Computed values

Compound & Space group & System & Theory & Remark & Result & observed \\
\hline
trigonal AgBa$_{3}$Sr$_{3}$Zn$_{2}$ & P31m & indium dopant on a zinc site (InZn), substituted fraction x = 1/6 & r2SCAN & - & substitution energy -0.96 eV & - \\
BaY2NiO5 & #71 & (100) face, thickness t = 7.5 Å & PBEsol & not the ground state & largest spin moment on one atom 1.495 μB & - \\
Mg9Si5 & P63/m & Ir substituting for Si (site 1 of 3), 1 in 10 & PBEsol+SOC & doubtful: it includes the strain energy of another functional's geometry & substitution energy 0.34 eV & - \\
tetragonal AgInSe$_{4}$Si & I$\bar{4}$ & cadmium dopant on a silver site (CdAg), with 12.5% cadmium & r2SCAN & - & lattice constant a 5.783 Å; lattice constant c 10.95 Å; mean distance from the doped site to its 4 nearest neighbours 2.683 Å; change in volume per atom 0.323 % & - \\
trigonal Hf$_{2}$SSe$_{3}$ & P3m1 & niobium dopant on a hafnium site (NbHf) (next to 3 S and 3 Se), substituted fraction x = 1/8 & r2SCAN+D3(BJ) & - & calculated gap between filled and empty levels 0.000 eV & - \\
monoclinic CrLaN$_{4}$Zr$_{2}$ & P2$_{1}$/m & neutral chromium vacancy defect (VCr), 32-atom supercell & r2SCAN & - & mean outward shift of the defect site's first shell of neighbours 0.144 Å; largest shift of a host atom 0.308 Å & - \\
NiPt & C2/m & - & HSE06 & - & magnetic moment 0.71 μB/atom & NiPt (disordered, Fm-3m): saturation moment per atom 0.25 μB (disordered, vibrating sample magnetometer) \\
monoclinic O$_{2}$Zr & - & bismuth dopant on a zirconium site (BiZr), substituted fraction x = 1/16 & PBEsol & - & net spin moment of the cell 1 μB; largest spin moment on one atom 0.146 μB & - \\
Pd7BiTe2 & I4/mmm & (100) surface, 8.7 Å film & r2SCAN+SOC & - & work function 4.57 eV & - \\
monoclinic AsCd$_{2}$Pb$_{4}$Sn$_{2}$Te$_{7}$ & Cm & intermediate pair configuration & r2SCAN & doubtful: it includes the strain energy of another functional's geometry & interaction energy of the pair (negative for attraction) 0.007 eV & - \\
trigonal Bi$_{2}$Pd$_{4}$Sb$_{2}$Sr$_{3}$ & P$\bar{3}$m1 & indium dopant on a bismuth site (InBi), substituted fraction x = 1/8 & PET-OMat-S (machine-learned potential) & - & substitution energy -0.29 eV & - \\
orthorhombic AlIr$_{2}$Mo$_{12}$Pt & Pmm2 & neutral interstitial hydrogen ($\mathrm{H_{i}}$), 32-atom supercell & r2SCAN+SOC & - & density of states within about 0.4 eV of the Fermi level 0.797 states/eV per atom & - \\
Ta2V & P4/mmm & - & PBEsol & - & bulk modulus 202 GPa & - \\
monoclinic FeSi$_{2}$Ti$_{2}$ & C2/m & (0 1 0) surface plane, thickness t = 5.6 Å & r2SCAN & - & density of states within about 0.2 eV of the Fermi level 0.684 states/eV per atom; spin polarisation near the Fermi level -6.86 %; largest spin moment on one atom 2.556 μB & - \\
TiZr2TaSe8 & P2/m & - & rVV10 & - & volume 24.3 Å³/atom & - \\
Cd2Zn4SSe5 & Cm & Hg substituting for Zn (site 4 of 4), 1 in 12 & r2SCAN & - & substitution energy 1.31 eV & - \\
hexagonal Rh$_{3}$Ta$_{4}$ & P6/mmm & neutral interstitial nitrogen ($\mathrm{N_{i}}$), supercell size: 28 atoms, chemical potential limit: Ta-rich & MACE-MPA-0 (machine-learned potential) & - & formation energy -1.02 eV & - \\
orthorhombic CoMo$_{2}$Rh & Pmmm & - & PET-OMat-S (machine-learned potential) & - & volume 13.9 Å³/atom & - \\
NiAs-type SeTi & P6$_{3}$/mmc & (11$\bar{2}$0) surface plane, thickness t = 5.0 Å & v2-sregTM & - & density of states within about 0.2 eV of the Fermi level 1.004 states/eV per atom & - \\
hexagonal AlBa$_{2}$ & P$\bar{6}$2m & (10$\bar{1}$0) surface plane, thickness t = 7.6 Å & HSE06 & doubtful: it includes the strain energy of another functional's geometry & surface energy 0.39 J/m2 & - \\
trigonal Cd$_{2}$MgSSe$_{2}$ & P3m1 & tellurium dopant on a selenium site (TeSe) (next to 3 Cd and 3 Mg), substituted fraction x = 1/18 & PET-OMat-S (machine-learned potential) & - & substitution energy 0.82 eV & - \\
rhombohedral K$_{4}$N$_{6}$O$_{12}$Ru & R$\bar{3}$ & neutral potassium vacancy defect (VK) (site 2 of 2), 46-atom supercell & HLE17 & - & net spin moment of the cell 1 μB & - \\
cubic Ir$_{7}$Mo & Fm$\bar{3}$m & - & PBEsol & - & density of states within about 0.4 eV of the Fermi level 0.777 states/eV per atom & - \\
tetragonal Al$_{5}$CoNiRu$_{3}$ & P4mm & neutral interstitial nitrogen ($\mathrm{N_{i}}$), 40-atom supercell, referenced to the pure elements & r2SCAN-L & doubtful: it includes the strain energy of another functional's geometry & formation energy 0.97 eV & - \\